Computed values

Crystal & Space group & System & Method & r2SCAN E_ads(H₂O, molecular) [eV] \\
\hline
Co₂Si (dicobalt silicide) & Pnma & (013) facet & r²SCAN & -0.47 \\
Hf₅GaSn₃ (10-10) surface & P6₃/mcm & - & r²SCAN & -0.87 \\
B11 TiAg (001) surface & P4/nmm & - & r²SCAN & -0.25 \\
YZrN₂ (10-14) surface & R-3m & - & r²SCAN & -0.64 \\
HfRe₂ (0001) surface & P6₃/mmc & - & r²SCAN & -1.27 \\
AgSn₂As₃ (010) surface & Cc & - & r²SCAN & -0.68 \\
rhombohedral perovskite lanthanum gallium oxide (10-14) surface & - & - & r²SCAN & -0.75 \\
HfTiN₂ (001) surface & P4/mmm & - & r²SCAN & -0.72 \\
RhTe2 & Pa-3 & (100) surface & r²SCAN & -0.22 \\
Cu3Au2 & P4/m & (121) surface & r²SCAN & -0.40 \\
ε-Ti2N & P42/mnm & (110) surface & r²SCAN & -1.27 \\
Ti₂TaMo₂ (110) surface & I4/mmm & - & r²SCAN & -0.86 \\
Pt8Si2P & C2/m & (201) surface & r²SCAN & -0.66 \\
Pt₃Bi₂Se₂ (010) surface & C2/m & - & r²SCAN & -0.25 \\
AlB2-type MnB2 & P6/mmm & (10-11) surface & r²SCAN & -0.28 \\
Pd₈Ge₂P (201) surface & C2/m & - & r²SCAN & -0.50 \\
low-temperature covellite (copper(II) sulphide) & - & (001) facet & r²SCAN & -0.24 \\
Y₃Ni (010) surface & Pnma & - & r²SCAN & -1.00 \\